* clean TiN(100), S atom (bonded to C, and to Ti of the surface) of intact adsorbed COS, 0.86 nm⁻² coverage: r2SCAN+rVV10 bond length S-C 1.72 Å, bond length S-Ti (to the surface) 2.60 Å, height above the adsorbate-free surface's top heavy atom 2.4 Å